First-principles data

Task: estimate the r2SCAN on HSE06 geometries result for a complex of a Mg-for-Ga substitution and a missing As atom (MgGa–VAs) in zinc-blende GaAs [F-43m, No. 216] (charge +1, spin 1/2, about C3v symmetry, nucleus: As with 4 Ga at 2.44 to 2.47 Å, 6.01 Å from the atom with the most spin, mean of 3 alike) (remark: this charge is never the stable one; not fully relaxed; rough, as it's sensitive to the k-mesh).
Answer: quadrupole coupling eQVzz/h of ⁷⁵As 14.4 MHz